Simulation summary

Calculations on AlReO4 (space group C2/m) with r2SCAN yield a bulk elastic modulus of 264 GPa.